First-principles data

Task: estimate the transition-state theory on rev-vdW-DF2//r2SCAN+rVV10 result for bis(ethylcyclopentadienyl)ruthenium adsorbed on a full inhibitor layer of 1,3-dimethylimidazol-2-ylidene (bound by IMe → C5H7N2* + ½ H2; 3.8 per nm²), less one molecule per cell, on bare ruthenium(0001) (1.57 nm² cell) (remark: not checked against measurements; with estimated vibrations).
Answer: Arrhenius activation energy of molecular desorption at 250 °C 0.74 eV, log10 k_des (k_des in s⁻¹) for desorption of the intact molecule at 150 °C 9.4, log10 k_des (k_des in s⁻¹) for desorption of the intact molecule at 250 °C 11.1 and log10 k_des (k_des in s⁻¹) for desorption of the intact molecule at 350 °C 12.3

Task: estimate the transition-state theory on r2SCAN+rVV10 result for tricarbonyl(trimethylenemethane)ruthenium adsorbed on a full inhibitor layer of butanethiol (bound by BuSH + OH* → C4H9S* + H2O; 3.1 per nm²) on amorphous Ta₂O₅ with 4.7 OH/nm² (1.27 nm² cell) (remark: not checked against measurements; one patch of a glass that a learned potential made; the slab has a lower form; with estimated vibrations).
Answer: Arrhenius activation energy of molecular desorption at 250 °C 0.58 eV, log10 of the prefactor of molecular desorption in s⁻¹ at 250 °C 17.6, log10 k_des (k_des in s⁻¹) for desorption of the intact molecule at 150 °C 10.6, log10 k_des (k_des in s⁻¹) for desorption of the intact molecule at 250 °C 12.0 and log10 k_des (k_des in s⁻¹) for desorption of the intact molecule at 350 °C 12.9

Q: What does transition-state theory on ωB97M-V//r2SCAN+rVV10 give for bis(ethylcyclopentadienyl)ruthenium adsorbed on a full inhibitor layer of acetic acid (bound by AcOH + OH* → C2H3O2* + H2O; 0.7 per nm²) on methylated amorphous SiO2 (a model of SiOCH), with 2.8 Si-CH3 and 1.4 OH per nm² (1.45 nm² cell) (remark: not checked against measurements; one patch of a glass that a learned potential made; the slab may have a lower form; with estimated vibrations)?
A: The Arrhenius activation energy of molecular desorption at 250 °C is 0.68 eV, the log10 k_des (k_des in s⁻¹) for desorption of the intact molecule at 150 °C is 10.2, the log10 k_des (k_des in s⁻¹) for desorption of the intact molecule at 250 °C is 11.7 and the log10 k_des (k_des in s⁻¹) for desorption of the intact molecule at 350 °C is 12.8.

Q: What does transition-state theory on optB88-vdW//r2SCAN+rVV10 give for H2O adsorbed on a full inhibitor layer of trimethoxy(propyl)silane (bound by Si(nPr)(OMe)3 + H* → SiC5H13O2* + CH4O; 2.5 per nm²) on amorphous HfO₂ with 6.7 OH/nm² (1.19 nm² cell) (remark: r2SCAN+rVV10 missed its lab check on layers' densities and losses; one patch of a glass that a learned potential made)?
A: The Arrhenius activation energy of molecular desorption at 250 °C is 0.51 eV, the log10 k_des (k_des in s⁻¹) for desorption of the intact molecule at 150 °C is 9.9, the log10 k_des (k_des in s⁻¹) for desorption of the intact molecule at 250 °C is 11.1, the log10 k_des (k_des in s⁻¹) for desorption of the intact molecule at 350 °C is 11.9 and the log10 k_des (k_des in s⁻¹) for desorption of the intact molecule at 450 °C is 12.4.

Task: estimate the transition-state theory on optB88-vdW//r2SCAN+rVV10 result for bis(tert-butylimido)bis(dimethylamido)molybdenum adsorbed on a full inhibitor layer of aniline (bound by aniline → C6H6N* + ½ H2; 2.0 per nm²), less one molecule per cell, on bare tungsten(110) (1.48 nm² cell) (remark: not checked against measurements; with estimated vibrations).
Answer: Arrhenius activation energy of molecular desorption at 250 °C 2.34 eV, log10 k_des (k_des in s⁻¹) for desorption of the intact molecule at 150 °C -4.4, log10 k_des (k_des in s⁻¹) for desorption of the intact molecule at 250 °C 1.0 and log10 k_des (k_des in s⁻¹) for desorption of the intact molecule at 350 °C 4.6

Q: What does transition-state theory on r2SCAN+rVV10 give for methoxo(methyl)bis(methylcyclopentadienyl)hafnium adsorbed on a full inhibitor layer of butanal (bound by butanal → C4H8O*; 0.9 per nm²) on amorphous Si₃N₄, surface groups: 4.3 NH₂/nm² + 4.3 NH/nm² (1.16 nm² cell) (remark: not checked against measurements; one patch of a glass that a learned potential made; the slab has a lower form; with estimated vibrations)?
A: The Arrhenius activation energy of molecular desorption at 250 °C is 0.96 eV, the log10 of the prefactor of molecular desorption in s⁻¹ at 250 °C is 18.8, the log10 k_des (k_des in s⁻¹) for desorption of the intact molecule at 150 °C is 7.3, the log10 k_des (k_des in s⁻¹) for desorption of the intact molecule at 250 °C is 9.5 and the log10 k_des (k_des in s⁻¹) for desorption of the intact molecule at 350 °C is 11.0.

Task: estimate the transition-state theory on r2SCAN+rVV10 result for HfCl4 adsorbed on a full inhibitor layer of acetic acid (bound by AcOH + OH* → C2H3O2* + H2O; 5.4 per nm²) on amorphous Al₂O₃ with 7.2 OH/nm² (1.11 nm² cell) (remark: not checked against measurements; one patch of a glass that a learned potential made; the reference layer relaxed to a lower form; the slab has a lower form; with estimated vibrations).
Answer: Arrhenius activation energy of molecular desorption at 250 °C 1.80 eV, log10 of the prefactor of molecular desorption in s⁻¹ at 250 °C 18.7, log10 k_des (k_des in s⁻¹) for desorption of the intact molecule at 150 °C -2.7, log10 k_des (k_des in s⁻¹) for desorption of the intact molecule at 250 °C 1.4 and log10 k_des (k_des in s⁻¹) for desorption of the intact molecule at 350 °C 4.2

Task: estimate the transition-state theory on rev-vdW-DF2//r2SCAN+rVV10 result for tetrakis(ethylmethylamido)hafnium adsorbed on bare C54-TiSi2(001) (1.57 nm² cell) (remark: not checked against measurements; includes a rearrangement of the surface; the slab has a lower form).
Answer: Arrhenius activation energy of molecular desorption at 250 °C 2.90 eV, log10 k_des (k_des in s⁻¹) for desorption of the intact molecule at 150 °C -11.4, log10 k_des (k_des in s⁻¹) for desorption of the intact molecule at 250 °C -4.8, log10 k_des (k_des in s⁻¹) for desorption of the intact molecule at 350 °C -0.3 and log10 k_des (k_des in s⁻¹) for desorption of the intact molecule at 450 °C 2.9

Q: What does transition-state theory on rev-vdW-DF2//r2SCAN+rVV10 give for RuO4 adsorbed on a full inhibitor layer of 1,2,4-triazole (bound by triazole → C2H2N3* + ½ H2; 5.6 per nm²) on pristine (100) surface of TiN (1.78 nm² cell) (remark: not checked against measurements; with estimated vibrations)?
A: The Arrhenius activation energy of molecular desorption at 250 °C is 0.28 eV, the log10 k_des (k_des in s⁻¹) for desorption of the intact molecule at 150 °C is 12.0, the log10 k_des (k_des in s⁻¹) for desorption of the intact molecule at 250 °C is 12.7 and the log10 k_des (k_des in s⁻¹) for desorption of the intact molecule at 350 °C is 13.1.

Task: estimate the transition-state theory on optB88-vdW//r2SCAN+rVV10 result for MoCl5 adsorbed on a full inhibitor layer of butanethiol (bound by BuSH + OH* → C4H9S* + H2O; 4.1 per nm²), less one molecule per cell, on amorphous WO3 with 4.1 OH per nm² (a model of tungsten's native oxide) (1.46 nm² cell) (remark: not checked against measurements; one patch of a glass that a learned potential made; with estimated vibrations).
Answer: Arrhenius activation energy of molecular desorption at 400 °C 1.45 eV, log10 k_des (k_des in s⁻¹) for desorption of the intact molecule at 250 °C 3.3, log10 k_des (k_des in s⁻¹) for desorption of the intact molecule at 400 °C 6.4 and log10 k_des (k_des in s⁻¹) for desorption of the intact molecule at 550 °C 8.4

Task: estimate the transition-state theory on optB88-vdW//r2SCAN+rVV10 result for bis(ethylcyclopentadienyl)ruthenium adsorbed on a full inhibitor layer of butylphosphonic acid (bound by BuPO3H2 + OH* → PC4H10O3* + H2O; 3.4 per nm²) on amorphous TiO₂ with 4.1 OH/nm² (1.46 nm² cell) (remark: not checked against measurements; one patch of a glass that a learned potential made; with estimated vibrations).
Answer: Arrhenius activation energy of molecular desorption at 250 °C 1.08 eV, log10 k_des (k_des in s⁻¹) for desorption of the intact molecule at 150 °C 5.4, log10 k_des (k_des in s⁻¹) for desorption of the intact molecule at 250 °C 7.9 and log10 k_des (k_des in s⁻¹) for desorption of the intact molecule at 350 °C 9.5

Q: What does transition-state theory on rev-vdW-DF2//r2SCAN+rVV10 give for MoO2Cl2 adsorbed on a full inhibitor layer of acetic acid (bound by AcOH → C2H3O2* + ½ H2; 6.8 per nm²) on bare Co(0001) (1.47 nm² cell) (remark: not checked against measurements; the adsorbed precursor is ionized, so this holds only at about one per cell; with estimated vibrations)?
A: The Arrhenius activation energy of molecular desorption at 400 °C is 0.46 eV, the log10 k_des (k_des in s⁻¹) for desorption of the intact molecule at 250 °C is 12.0 and the log10 k_des (k_des in s⁻¹) for desorption of the intact molecule at 400 °C is 13.0.

Q: What does transition-state theory on optB88-vdW//r2SCAN+rVV10 give for aniline adsorbed on (110) face of molybdenum with a half monolayer of atomic oxygen adsorbed in threefold hollow positions (2×1 periodicity) (1.12 nm² cell) (remark: not checked against measurements)?
A: The Arrhenius activation energy of molecular desorption at 250 °C is 1.23 eV, the log10 k_des (k_des in s⁻¹) for desorption of the intact molecule at 150 °C is 3.3, the log10 k_des (k_des in s⁻¹) for desorption of the intact molecule at 250 °C is 6.1, the log10 k_des (k_des in s⁻¹) for desorption of the intact molecule at 350 °C is 8.0 and the log10 k_des (k_des in s⁻¹) for desorption of the intact molecule at 450 °C is 9.3.

Q: What does transition-state theory on ωB97M-V//r2SCAN+rVV10 give for butanethiol adsorbed on (0001)-oriented wurtzite ZnO with a hydroxyl-terminated surface carrying 5.6 bridged OH groups/nm² (1.08 nm² cell) (remark: not checked against measurements; includes a rearrangement of the surface; the polar slab has an unscreened field)?
A: The Arrhenius activation energy of molecular desorption at 250 °C is 0.76 eV, the log10 k_des (k_des in s⁻¹) for desorption of the intact molecule at 150 °C is 8.2, the log10 k_des (k_des in s⁻¹) for desorption of the intact molecule at 250 °C is 10.0, the log10 k_des (k_des in s⁻¹) for desorption of the intact molecule at 350 °C is 11.1 and the log10 k_des (k_des in s⁻¹) for desorption of the intact molecule at 450 °C is 11.9.

Task: estimate the transition-state theory on r2SCAN+rVV10 result for pyridine adsorbed on model Ru native oxide: disordered RuO₂ overlayer on Ru(0001), 3.8 OH per nm² (1.57 nm² cell) (remark: not checked against measurements; includes a rearrangement of the surface; one patch of a glass that a learned potential made).
Answer: Arrhenius activation energy of molecular desorption at 250 °C 1.58 eV, log10 of the prefactor of molecular desorption in s⁻¹ at 250 °C 17.3, log10 k_des (k_des in s⁻¹) for desorption of the intact molecule at 150 °C -1.5, log10 k_des (k_des in s⁻¹) for desorption of the intact molecule at 250 °C 2.1, log10 k_des (k_des in s⁻¹) for desorption of the intact molecule at 350 °C 4.5 and log10 k_des (k_des in s⁻¹) for desorption of the intact molecule at 450 °C 6.3

Task: estimate the transition-state theory on optB88-vdW//r2SCAN+rVV10 result for MoCl5 adsorbed on a full inhibitor layer of aniline (bound by aniline + OH* → C6H6N* + H2O; 2.3 per nm²), less one molecule per cell, on hydroxylated m-ZrO₂(1̄11) slab carrying 4.5 bridging OH per nm² (1.33 nm² cell) (remark: not checked against measurements; with estimated vibrations).
Answer: Arrhenius activation energy of molecular desorption at 400 °C 2.27 eV, log10 k_des (k_des in s⁻¹) for desorption of the intact molecule at 250 °C -4.1, log10 k_des (k_des in s⁻¹) for desorption of the intact molecule at 400 °C 0.8 and log10 k_des (k_des in s⁻¹) for desorption of the intact molecule at 550 °C 3.9

Q: What does transition-state theory on r2SCAN+rVV10 give for bis(ethylcyclopentadienyl)ruthenium adsorbed on a full inhibitor layer of hexafluoroacetylacetone (enol) (bound by Hhfac → C5HO2F6* + ½ H2; 2.7 per nm²), less one molecule per cell, on bare copper(111) (1.48 nm² cell) (remark: not checked against measurements; the inhibitors move aside, over an unknown barrier; with estimated vibrations)?
A: The Arrhenius activation energy of molecular desorption at 250 °C is 1.32 eV, the log10 of the prefactor of molecular desorption in s⁻¹ at 250 °C is 18.2, the log10 k_des (k_des in s⁻¹) for desorption of the intact molecule at 150 °C is 2.5, the log10 k_des (k_des in s⁻¹) for desorption of the intact molecule at 250 °C is 5.5 and the log10 k_des (k_des in s⁻¹) for desorption of the intact molecule at 350 °C is 7.6.

Q: What does transition-state theory on HSE06-D3(BJ)//r2SCAN+rVV10 give for acetic acid adsorbed on wurtzite CoO(0001) with 5.7 bridging OH per nm² (a model of cobalt's native oxide) (1.40 nm² cell) (remark: not checked against measurements)?
A: The Arrhenius activation energy of molecular desorption at 250 °C is 0.73 eV, the log10 k_des (k_des in s⁻¹) for desorption of the intact molecule at 150 °C is 8.7, the log10 k_des (k_des in s⁻¹) for desorption of the intact molecule at 250 °C is 10.3, the log10 k_des (k_des in s⁻¹) for desorption of the intact molecule at 350 °C is 11.5 and the log10 k_des (k_des in s⁻¹) for desorption of the intact molecule at 450 °C is 12.2.

Task: estimate the transition-state theory on HSE06-D3(BJ)//r2SCAN+rVV10 result for butanethiol adsorbed on amorphous InGaZnO₄ with 6.9 OH/nm² (1.16 nm² cell) (remark: not checked against measurements; one patch of a glass that a learned potential made; the slab has a lower form).
Answer: Arrhenius activation energy of molecular desorption at 250 °C 0.87 eV, log10 k_des (k_des in s⁻¹) for desorption of the intact molecule at 150 °C 7.6, log10 k_des (k_des in s⁻¹) for desorption of the intact molecule at 250 °C 9.6, log10 k_des (k_des in s⁻¹) for desorption of the intact molecule at 350 °C 11.0 and log10 k_des (k_des in s⁻¹) for desorption of the intact molecule at 450 °C 11.9